Simulation summary

According to B3LYP-D4/C-PCM, the third transition structure on the aqueous F⁻ pathway for Si-Ge bond breaking in Si(GeH<sub>3</sub>)(OH)<sub>2</sub>-GeH<sub>3</sub> as a cluster model of SiGe (no further explicit waters, etchant at 1 mol/L, associative path; at this point: H transfer) has a Si–Ge distance to the leaving group of 4.138 Å and an absolute value of the imaginary frequency of 1354 cm⁻¹.
At the DD-RSH-CAM level, B replacing Te (B<sub>Te</sub>) in alpha-Sb<sub>2</sub>Te<sub>3</sub> (on the 6c site with 3 Sb neighbours at a mean 3.00 Å) shows a nearest-neighbor B-Sb distance (charge state -1) of 2.30 Å and a Δr(B) from the lattice site, q = -1 of 2.11 Å.
At the vdW-DF2 level, InMe3 adsorbed on bare ZrN(100) (coverage 0.73 per nm², intact) (remark: at best metastable, as a reacted form is lower in r2SCAN+rVV10) shows a shortest interfacial In-N bond, adsorbate In to substrate N of 2.46 Å.
According to harmonic transition-state theory on RPBE//rev-vdW-DF2, the reaction Ni(tmeda)Cl2* → NiCl2* + tmeda* on Ni/Si-terminated NiSi(111) precovered with 2.6 N(CH3)2 per nm² (1.54 nm² cell, tmeda: tetramethylethylenediamine) (remark: the path may rise further; any barrier to entering the layer is left out; only an estimate, as no saddle converged; may be too fast, as any rise to the separated fragments isn't counted; may be bound too weakly, as this method favours another spin) has a base-10 logarithm of the reaction probability per incident gas molecule at 300 °C, if not blocked by the layer of -21.3.
At the r2SCAN level, a Ga atom (bonded to 4 O; 3.92 Å from the defect) at an O vacancy holding two H (charge 0; as two H on metals; the missing O was bonded to 2 Ga and 1 Zn; nearest metals Ga at 1.8 Å, Ga at 1.9 Å, Zn at 2.5 Å, Ga at 2.6 Å and Zn at 3.2 Å) in amorphous phase of In-Ga-Zn-O with 1:3:6 cation stoichiometry (remark: such values missed their lab check; a learned potential made the glass; the sign means little, as η is near 1) shows a ⁷¹Ga quadrupole coupling constant (C_Q) of 16.3 MHz and an electric field gradient asymmetry parameter of 0.94.
According to DD-r2SCAN, O on P's site next to Sn on In's site in zinc-blende InP (F-43m) (in its lowest form at each charge) (remark: the pair may not be bound) has a (2+/0) defect level above the top of the valence band of 0.45 eV, a ∂(ε(+2/0) − E<sub>VBM</sub>)/∂P of -25 meV/GPa and a linear pressure coefficient of E<sub>CBM</sub> − ε(+2/0) of 113 meV/GPa.
According to PBEsol at r2SCAN's lattice, the H–Si complex (H<sub>i</sub>–Si<sub>Y</sub>) in cubic Y<sub>2</sub>O<sub>3</sub> (Ia-3, #206) (charge 0, C3 symmetry, local vibrational mode: the 2nd highest of 4, a bend or wag of H across its bond to Si, 2-fold degenerate) (remark: the structure may be metastable in r2SCAN) has a harmonic vibrational frequency of 844 cm⁻¹.
According to harmonic transition-state theory on r2SCAN+rVV10//rev-vdW-DF2, the reaction Co(acac)2* → Co(acac)* + acac* on Si-terminated CoSi2(111) precovered with 16.1 Si per nm² (1.49 nm² cell, acac: acetylacetonate) (remark: the same calculation in rev-vdW-DF2 missed its lab check on clean surfaces' barriers; the barrier may be too high, as the path starts above the reactants' lowest state; may include the slab's own magnetism; the program warned about an electronic state; may be too fast, as any rise to the separated fragments isn't counted; may be bound too weakly, as this method favours another spin) has a log10(k<sub>1</sub>/s⁻¹), forward step, T = 200 °C of 5.9, a log10(k<sub>1</sub>/s⁻¹), forward step, T = 300 °C of 7.2, a log10(k<sub>1</sub>/s⁻¹), forward step, T = 400 °C of 8.2 and a log10 γ at 300 °C, γ = reaction probability per gas-surface collision of 0.0.
At the transition-state theory with Eckart tunneling on PBE0-D3(BJ)//ωB97X-D3(BJ) level, Ir(hfac)(CO) + CH<sub>3</sub>CH<sub>2</sub>I → Ir(C<sub>2</sub>H<sub>5</sub>)(hfac)I(CO) (gas phase, oxidative addition) (hfac: hexafluoroacetylacetonate) (remark: the same calculation in ωB97M-V missed its lab check on rates; overstated, as the saddle lies below the reactants; may be far slower at low pressure; backside and radical paths weren't searched) shows a log₁₀ of the rate coefficient in cm³ molecule⁻¹ s⁻¹ at 100 °C in the high-pressure limit of -9.7, a log₁₀ of the rate coefficient in cm³ molecule⁻¹ s⁻¹ at 200 °C in the high-pressure limit of -9.6, a log₁₀ of the rate coefficient in cm³ molecule⁻¹ s⁻¹ at 300 °C in the high-pressure limit of -9.7 and a log₁₀ of the rate coefficient in cm³ molecule⁻¹ s⁻¹ at 400 °C in the high-pressure limit of -10.0.
At the RPBE//rev-vdW-DF2 level, H* on Al/Ir-terminated IrAl(110) with 2.9 PF<sub>3</sub>* per nm² (1.02 nm² cell) (remark: the same calculation in rev-vdW-DF2 missed its lab check on clean surfaces) shows a formation energy relative to H<sub>2</sub>(g) of -0.52 eV and an adsorption energy difference from the bare surface (positive if weaker) of 0.00 eV.
According to HSE06-D3(BJ)//r2SCAN+rVV10 with a ωB97M-V cluster correction, the etch step (*O)3SiF + HF(g) → (*O)2SiF2 + *OH (HF breaking the Si-O back bond; biaxially strained by -4%) on α-cristobalite SiO2(101) with 4.9 single silanols per nm² (1.50 nm² cell) (remark: r2SCAN+rVV10 missed its lab check on barriers) has a ΔE‡ relative to the adsorbed reactants of 1.73 eV, a ΔE‡ measured from the separated reactants of 1.09 eV and an activation energy of the reverse reaction of 0.84 eV.
According to detailed balance with unit sticking on optB88-vdW//rev-vdW-DF2, C<sub>2</sub>H<sub>6</sub>* on Al/Cu-terminated θ-CuAl<sub>2</sub>(101) (remark: the same calculation in rev-vdW-DF2 missed its lab check on binding energies) has a log10(k<sub>des</sub>/s⁻¹) at 200 °C of 11.4, a log10(k<sub>des</sub>/s⁻¹) at 300 °C of 11.7 and a log10(k<sub>des</sub>/s⁻¹) at 400 °C of 11.8.
According to HSE06, the Ca–C complex (Ca<sub>Al</sub>–C<sub>O</sub>) in alpha-Al<sub>2</sub>O<sub>3</sub> (R-3c, #167) (charge -1, spin 1, about C1 symmetry, nucleus: O with 3 Al at 1.81 to 1.98 Å and 1 Ca at 2.27 Å, 2.71 Å from the atom with the most spin) has a net p-electron spin within the atom's projector augmented-wave sphere of 0.038 electrons.
At the HSE06 on r2SCAN geometries level, an H atom (neighbours Zn at 1.77 Å (which has 2 O), Zn at 1.80 Å (3 O); nearest O at 2.60 and 2.70 Å) at an O vacancy with one H 2.3 Å away (charge -1; as H on metal; the missing O was bonded to 1 Ga and 3 Zn; the metals nearest to the vacant site are Zn at 1.3 Å, Ga at 1.5 Å, Zn at 2.0 Å, Zn at 2.4 Å and Zn at 3.5 Å) in amorphous ternary oxide containing gallium and zinc in a mole ratio of 1 to 5 (remark: such values missed their lab check, which had only other elements; a learned potential made the glass; metals trap two of the electrons, and in HSE06 such forms are almost never as stable as charge +1) shows a ²H quadrupole coupling constant C_Q of -0.031 MHz and an electric field gradient asymmetry parameter of 0.64.
According to r2SCAN, a free-standing (112) nanofilm (thickness 1.81 nm) of NbAs (I4<sub>1</sub>md, #109) (16 atomic layers, unlike faces with the top one Nb-terminated, 300 K, current along [1-10]) (remark: not checked against measurements; magnetic here, unlike the bulk, perhaps spuriously; functionals differ widely on its moments; another spin state competes; the density wasn't fully converged) has a ballistic conductance per unit width for a Fermi level shift of -0.2 eV of 1.55 G₀/nm, a ballistic conductance per unit width for a Fermi level shift of -0.1 eV of 1.58 G₀/nm, a ballistic conductance per unit width for a Fermi level shift of +0.1 eV of 2.10 G₀/nm and a ballistic conductance per unit width for a Fermi level shift of +0.2 eV of 3.26 G₀/nm.
According to r2SCAN+rVV10, a C atom (in C4H12N2Si; bonded to 3 H and N; one of 4 alike) of reacted SiH2(NMe2)2 (split into C4H12N2Si (on Ir and O), H (on O) and H (on Ir)) on (111) surface of iridium with 25% of its fcc hollows occupied by oxygen in a 2×2 superstructure (coverage 0.98 per nm²) (remark: other products may be lower) has a shortest C-H bond distance of 1.09 Å, a longest C–H bond of 1.10 Å, an interatomic distance between bonded C and N atoms of 1.45 Å and a z coordinate relative to the highest non-hydrogen atom of the slab without adsorbate of 3.4 Å.
At the r2SCAN level, a Si dangling bond (backed by three Si) with added F near the interface of HfO2/SiO2 on Si(001) (model 2) (0.8 Å into the Si from interface 1, the upper (001) face of Si against SiO2) (remark: one site in one model; the site was built around H, so may be tight; a lower structure may be missing; not checked against measurements) shows a passivation reaction energy referenced to molecular F<sub>2</sub> (E<sub>F</sub> at Si mid-gap, negative = exothermic) of -4.96 eV and a HF passivation energy E<sub>pass</sub> with 1/2 H<sub>2</sub> evolved (E<sub>F</sub> = E<sub>v</sub> + E<sub>g</sub>/2 of Si, exothermic if negative) of -2.15 eV.
At the r2SCAN ΔSCF on HSE06 geometries level, an Al atom (bonded to 5 O at 1.75 to 2.01 Å; 3.0 Å from the defect's centre; 3.1 Å into the amorphous Al2O3 from the interface) at an O vacancy with added S (charge +6; 0.9 Å into the amorphous Al2O3 from the interface) in a stack of a-Al<sub>2</sub>O<sub>3</sub>/a-InGaZn<sub>4</sub>O<sub>7</sub> stack (remark: atoms' shifts narrowly missed their lab check; one small model of the interface; includes a wider rearrangement of the stack; an unsure alignment; atoms move off their sites; the passivant doesn't stay bonded at the defect; the frozen core made Al's shifts 12% off in test molecules) shows a ΔE<sub>B</sub>(Al 2p) referenced to the average line position inside the a-Al<sub>2</sub>O<sub>3</sub> layer without the defect of 1.61 eV.
According to optB88-vdW//rev-vdW-DF2, the reaction Rh(acac)(CO)2* → Rh(CO)2* + acac* on Rh(111) precovered with 5.1 C2H5 per nm² (1.57 nm² cell, acac: acetylacetonate) (remark: the same calculation in rev-vdW-DF2 missed its lab check on clean surfaces' barriers; the barrier may be too high, as the path starts above the reactants' lowest state; a lower path may have been missed) has an E<sub>a</sub> from the adsorbed reactant of 2.35 eV and an apparent activation energy relative to the gas-phase reactant of 0.69 eV.
At the HSE06 on r2SCAN geometries level, a Zn atom (neighbours O at 1.94, 1.99 and 2.04 Å; H at 1.64 Å; nearest metal Zn at 2.70 Å; 1.64 Å from the defect) at an O vacancy with one H 2.1 Å away (charge -1; as H on metal; the missing O was bonded to 2 Ga and 1 Zn; the metals nearest to the vacant site are Ga at 1.4 Å, Ga at 1.4 Å, Zn at 2.1 Å, In at 3.1 Å and Zn at 3.1 Å) in amorphous phase of In-Ga-Zn-O with 1:1:2 cation stoichiometry (remark: such values missed their lab check; a learned potential made the glass; metals trap two of the electrons, and in HSE06 such forms are almost never as stable as charge +1) shows a ⁶⁷Zn C_Q of -23.2 MHz and an electric field gradient asymmetry parameter of 0.47.
According to ωB97M-V/SMD//B3LYP-D4, the aqueous cleavage of the Si-N bond of SiF3-NHSiH3 (a cluster model of silicon nitride) by OH⁻ (1 further explicit water, etchant at 1 mol/L, associative path) (remark: this method missed its lab check; with so few waters the separated reactants lie too high, so the etchant seems too reactive) has a reactant-complex free energy at 25 °C, referenced to the free reactants of -25.6 kJ/mol, a free energy of TS1 with respect to the isolated reactants at 25 °C (Si–O formation with 2 H transfers) of 16.7 kJ/mol, a ΔG<sub>IM</sub> relative to the sum of the isolated reactants (adduct intermediate, T = 25 °C) of -105.6 kJ/mol, a G<sub>rel</sub> of the second TS (Si–N bond rupture with 2 H transfers, 25 °C, isolated reactants = 0) of -30.7 kJ/mol and a Gibbs free energy of the product complex relative to the separated reactants at 25 °C of -120.8 kJ/mol.
At the PBEsol on rescaled r2SCAN geometries level, a free-standing 0.64 nm diameter [100] nanowire of Ni2Si (Pnma) (15 atoms per repeat, as Ni10Si5, 300 K, current along the wire) (remark: not checked against measurements; partly reconstructed from the ideal cut; functionals differ widely on its moments) shows a ballistic conductance of 2.19 G₀, a Sharvin conductance per unit cross section G<sub>Sh</sub>/A of 0.525 ×10¹⁵ S/m², a conductance per unit cross section relative to bulk in the ballistic limit of 0.765 and a conductivity relative to bulk at the same constant relaxation time of 0.373.
At the CCSD(T)//ωB97X-D3(BJ) level, the gas-phase dissociative ionization e⁻ + BMe2(dmp) → BMe2⁺ + dmp + 2 e⁻ (dmp: 3-dimethylaminopropyl) (remark: not checked against measurements) shows a thermodynamic threshold energy at 0 K of 11.09 eV.
At the harmonic transition-state theory on r2SCAN+rVV10//rev-vdW-DF2 level, the (CH<sub>3</sub>)<sub>3</sub>CNH<sub>2</sub>* → (CH<sub>3</sub>)<sub>3</sub>CNH* + H* reaction on toluene-precovered (1.1 toluene/nm²) Mo(110) (1.75 nm² cell) (remark: the same calculation in rev-vdW-DF2 missed its lab check on clean surfaces' barriers; any barrier to entering the layer is left out; may be too fast, as any rise to the separated fragments isn't counted) shows a base-10 logarithm of the reaction probability per incident gas molecule at 300 °C, if not blocked by the layer of 0.0.